Computed values

With HSE06, we obtain for V_O+2H near the interface of a-HfO2 on a-SiO2 (model 2) (distance from interface 1 into the amorphous HfO2: 1.0 Å) (remark: one site in one model; shallow levels aren't counted; the passivant doesn't stay bonded at the defect; a nearby site is lower; a lower state of another sort isn't counted) a stable charge with the Fermi level at the VBM of amorphous HfO2 of 4 e and a stable charge with the Fermi level at the CBM of amorphous HfO2 of 0.00 e.